Computed values

The reaction La-O-H* + TiCl4 → La-O-TiCl3* + HCl (next cycle's ligand exchange; following O-H* + LaCp3 → O-La(C5H5)2* + CpH and then O-La(C5H5)2* + H2O → O-La(C5H5)(OH)* + CpH and then O-La(C5H5)(OH)* + H2O → O-La(OH)2* + CpH; the grafted La is bonded to two O and two OH of the surface) on α-cristobalite SiO2(101) with 4.9 single silanols per nm² (1.63 nm² cell) was studied in HSE06-D3(BJ)//r²SCAN+rVV10 (remark: the starting surface has a lower form), where its calculated thin-slab Eg including surface states prior to reaction equals 6.73 eV, its position of the slab's highest filled level on the vacuum scale prior to the reaction step equals -7.95 eV, its energy of the slab's lowest unoccupied state relative to the vacuum level before reaction equals -1.23 eV, its calculated band gap Eg of the thin slab with surface states at the transition-state geometry equals 3.99 eV, its calculated E_LUMO − E_HOMO of the thin slab after the step (surface states counted, any volatile product removed) equals 5.11 eV and its slab HOMO energy vs. vacuum after reaction (any gas-phase product removed) equals -8.50 eV.